DFT results

1. SrPd₃Si₂ in Imma: DFT-r2SCAN interband part of Im ε(ω) at a photon energy of 3 eV 8.0, interband part of Im ε(ω) at a photon energy of 5 eV 7.0
2. C₁₆H₁₅NO₈ in P1̄: r²SCAN+rVV10 m* of holes at 16° from the a-axis 5.1 m_e, hole effective mass at 16 degrees from the direction perpendicular to the ab plane 8.3 m_e
3. Cr₂Pt₈P in P4/mmm: DFT-r2SCAN net spin moment 0.6 μB per atom
4. MgTi₂₃O₄₀ in Cm: DFT-HSE06 max abs(m) in Ti atomic spheres 0.68 μB
5. Cs4TlSbCl12 in I41/amd: r²SCAN+rVV10 shifted to the HSE06 gap RI (long-wavelength limit) 1.83, electronic contribution to the dielectric constant 3.33, n at 589 nm 1.93, optical birefringence (λ → ∞) 0.005, birefringence (λ = 589 nm) 0.017, photon energy at which the direct absorption coefficient reaches 1 μm⁻¹ 2.31 eV
6. RhPt₃B₂ in C2/m: DFT-r2SCAN Vzz(Rh) -9.17 ×10²¹ V/m², asymmetry parameter η of the Rh EFG tensor 0.24
7. CrGeVO₆ in P4₂nm: r²SCAN+U 3d-projected electron count per V site in the occupied bands 2.8, centroid of the occupied V 3d PDOS (E_VBM = 0) -4.49 eV, 2p-projected electron count per O site in the occupied bands 4.9, centroid of the occupied O 2p PDOS (E_VBM = 0) -3.65 eV
8. Ba5Bi5O13 in C2: r²SCAN shifted to the HSE06 gap RI at 589 nm (39° from the c axis) 2.38, refractive index n along [010] at λ = 589 nm 2.53, n (λ = 589 nm, E at 28° to a) 2.65
9. YTaGe in I4/mmm: DFT-r2SCAN B0 108 GPa
10. C17H14BrFO2S in P-1: r²SCAN+rVV10 shifted to the HSE06 gap photon energy at which the direct absorption coefficient reaches 1 μm⁻¹ 4.35 eV, computed offset of the absorption onset above the band gap 0.10 eV, photon energy at which the direct absorption coefficient reaches 10 μm⁻¹ 4.44 eV, direct contribution to the absorption coefficient at 589 nm 0.00 per μm, theoretical maximum power conversion efficiency of a 0.5 μm thick solar cell from direct absorption 0.0 %
11. MnCPH6Cl3 in P1: r²SCAN+rVV10 average atomic basin volume of manganese from Bader analysis 11.0 Å^3, average atomic basin volume of carbon from Bader analysis 13.4 Å^3, average atomic basin volume of phosphorus from Bader analysis 8.3 Å^3, average atomic basin volume of hydrogen from Bader analysis 7.5 Å^3, average atomic basin volume of chlorine from Bader analysis 30.4 Å^3
12. RbBiCl14 in P1: r²SCAN + spin-orbit coupling energy separation of the spin-split valence bands 11 meV, valence-band spin-splitting constant 0.06 eV Å, magnitude of the conduction-band spin splitting 22 meV